First-principles data

Task: estimate the PBEsol result for BeCd2STe2 (P63mc) (remark: doubtful: the gap is so narrow that the bands may be inverted).
Answer: directional harmonic mean hole mass ⟨1/mh*⟩⁻¹ 0.280 m_e

Task: estimate the TASK result for CdZn2SeTe2 (I-4m2).
Answer: directional harmonic mean hole mass ⟨1/mh*⟩⁻¹ 0.292 m_e

Task: estimate the PBEsol result for K2NaRhI4Br2 (C2/m) (remark: doubtful).
Answer: directional harmonic mean hole mass ⟨1/mh*⟩⁻¹ 2.842 m_e

Task: estimate the WC result for K3F2Cl (P-3m1).
Answer: directional harmonic mean hole mass ⟨1/mh*⟩⁻¹ 2.121 m_e, polycrystalline shear modulus in the Voigt-Reuss-Hill approximation 15.19 GPa, polycrystalline Young's modulus (Hill) 38.39 GPa, second-order elastic constant C11 44.86 GPa and second-order elastic constant C12 16.22 GPa

Q: What does HSE06 give for Ba4AsSbBr2 (P2/m) (remark: doubtful)?
A: The directional harmonic mean hole mass ⟨1/mh*⟩⁻¹ is 0.785 m_e.

Task: estimate the TASK result for RbNaCdS2 (I-4m2).
Answer: directional harmonic mean hole mass ⟨1/mh*⟩⁻¹ 1.316 m_e

Q: What does r2SCAN+SOC give for KTlH2I4 (I422) (remark: doubtful)?
A: The directional harmonic mean hole mass ⟨1/mh*⟩⁻¹ is 1.625 m_e.

Q: What does r2SCAN give for BaSr2O3 (Cmcm)?
A: The directional harmonic mean hole mass ⟨1/mh*⟩⁻¹ is 0.882 m_e, the maximum phonon frequency at Γ (simulation cell) is 466.1 cm-1 and the alloy formation enthalpy from the P63/mmc parent compounds BaO and SrO is 18.67 meV/atom.

Task: estimate the PBEsol result for Al4SeS5 (P1).
Answer: directional harmonic mean hole mass ⟨1/mh*⟩⁻¹ 1.414 m_e, polycrystalline shear modulus in the Voigt-Reuss-Hill approximation 22.63 GPa, polycrystalline Young's modulus (Hill) 54.93 GPa, maximum phonon frequency at Γ (simulation cell) 495.7 cm-1, alloy formation enthalpy from the Cc parent compounds Al2Se3 and Al2S3 2.467 meV/atom and Poisson's ratio (Hill) 0.214

Task: estimate the LDA result for ordered MgS0.8Te0.2 (I-4) (remark: doubtful).
Answer: directional harmonic mean hole mass ⟨1/mh*⟩⁻¹ 0.714 m_e

Task: estimate the r2SCAN result for ordered Cs0.5K0.5LiTe (P4mm).
Answer: directional harmonic mean hole mass ⟨1/mh*⟩⁻¹ 0.813 m_e

Q: What does TASK give for Li6S2Se (I4/mmm)?
A: The directional harmonic mean hole mass ⟨1/mh*⟩⁻¹ is 0.833 m_e.

Task: estimate the r2SCAN-L result for BaRa3F8 (Pm-3m).
Answer: directional harmonic mean hole mass ⟨1/mh*⟩⁻¹ 3.497 m_e and alloy formation enthalpy from the Fm-3m parent compounds RaF2 and BaF2 2.458 meV/atom

Task: estimate the GLLB-SC result for TiSn2C3 (P6_3mc).
Answer: directional harmonic mean hole mass ⟨1/mh*⟩⁻¹ 0.515 m_e

Q: What does PBEsol give for YNbO4 (C2/m) (remark: doubtful)?
A: The directional harmonic mean hole mass ⟨1/mh*⟩⁻¹ is 8.273 m_e.

Q: What does MVS give for PbAl2O4 (P6_322)?
A: The directional harmonic mean hole mass ⟨1/mh*⟩⁻¹ is 3.581 m_e.

Q: What does r2SCAN give for Ba3SrO8 (Immm)?
A: The directional harmonic mean hole mass ⟨1/mh*⟩⁻¹ is 2.848 m_e and the maximum phonon frequency at Γ (simulation cell) is 917.0 cm-1.

Q: What does PBEsol+D3 give for RbInBr3 (Imm2) (remark: doubtful)?
A: The directional harmonic mean hole mass ⟨1/mh*⟩⁻¹ is 1.555 m_e.

Task: estimate the r2SCAN+rVV10 result for CsK2Cu3As2 (R-3m).
Answer: directional harmonic mean hole mass ⟨1/mh*⟩⁻¹ 0.649 m_e and alloy formation enthalpy from the R-3m parent compounds K3Cu3As2 and Cs3Cu3As2 -21.15 meV/atom

Q: What does r2SCAN give for LaRhTe (F-43m)?
A: The directional harmonic mean hole mass ⟨1/mh*⟩⁻¹ is 0.218 m_e, the polycrystalline shear modulus in the Voigt-Reuss-Hill approximation is 33.47 GPa, the polycrystalline Young's modulus (Hill) is 89.61 GPa, the second-order elastic constant C11 is 168.6 GPa and the second-order elastic constant C12 is 54.49 GPa.

Q: What does r2SCAN give for In2AlGa3Sb6 (P1)?
A: The directional harmonic mean hole mass ⟨1/mh*⟩⁻¹ is 0.069 m_e.

Task: estimate the PBEsol result for Li4Ag3AuS4 (C2/m).
Answer: directional harmonic mean hole mass ⟨1/mh*⟩⁻¹ 0.438 m_e, polycrystalline shear modulus in the Voigt-Reuss-Hill approximation 12.48 GPa, polycrystalline Young's modulus (Hill) 34.11 GPa, maximum phonon frequency at Γ (simulation cell) 412.7 cm-1, alloy formation enthalpy from the Cmme parent compounds LiAgS and LiAuS -3.348 meV/atom and Poisson's ratio (Hill) 0.367

Task: estimate the PBEsol result for BaSr2La3N3O3 (Cm) (remark: doubtful: it relaxed to a cell whose proportions differ from the given one's by over 8%).
Answer: directional harmonic mean hole mass ⟨1/mh*⟩⁻¹ 1.168 m_e, polycrystalline shear modulus in the Voigt-Reuss-Hill approximation 33.11 GPa, polycrystalline Young's modulus (Hill) 89.44 GPa, maximum phonon frequency at Γ (simulation cell) 454.9 cm-1, alloy formation enthalpy from the R3m parent compounds BaLaNO and SrLaNO 2.980 meV/atom and Poisson's ratio (Hill) 0.350

Task: estimate the PBEsol result for NaBaAgSnTe2S2 (C2).
Answer: directional harmonic mean hole mass ⟨1/mh*⟩⁻¹ 0.806 m_e and maximum phonon frequency at Γ (simulation cell) 334.0 cm-1

Task: estimate the MGGAC result for SrSnS3 (R-3c).
Answer: directional harmonic mean hole mass ⟨1/mh*⟩⁻¹ 0.723 m_e

Q: What does r2SCAN give for RuAuF6 (R-3) (remark: not the ground state; doubtful)?
A: The directional harmonic mean hole mass ⟨1/mh*⟩⁻¹ is 0.827 m_e.

Q: What does TASK give for Cd2SnSe4 (I-42m)?
A: The directional harmonic mean hole mass ⟨1/mh*⟩⁻¹ is 0.511 m_e.

Q: What does r2SCAN give for SnHgS2 (R3m)?
A: The directional harmonic mean hole mass ⟨1/mh*⟩⁻¹ is 0.751 m_e, the polycrystalline shear modulus in the Voigt-Reuss-Hill approximation is 12.18 GPa, the polycrystalline Young's modulus (Hill) is 32.53 GPa, the Poisson's ratio (Hill) is 0.335 and the longitudinal acoustic velocity (polycrystalline average) is 2.866 km/s.

Q: What does PBEsol give for AlBN2 (P-4m2) (remark: doubtful)?
A: The directional harmonic mean hole mass ⟨1/mh*⟩⁻¹ is 0.710 m_e.

Task: estimate the r2SCAN result for InAl6P7 (Imm2).
Answer: directional harmonic mean hole mass ⟨1/mh*⟩⁻¹ 0.454 m_e

Q: What does r2SCAN give for MoSnO4 (P2_13)?
A: The directional harmonic mean hole mass ⟨1/mh*⟩⁻¹ is 2.877 m_e.

Task: estimate the PBEsol result for KTlCu2Cl4 (I222).
Answer: directional harmonic mean hole mass ⟨1/mh*⟩⁻¹ 1.601 m_e, polycrystalline shear modulus in the Voigt-Reuss-Hill approximation 5.70 GPa, polycrystalline Young's modulus (Hill) 15.09 GPa, Poisson's ratio (Hill) 0.324, longitudinal acoustic velocity (polycrystalline average) 2.306 km/s and polycrystalline shear wave velocity 1.176 km/s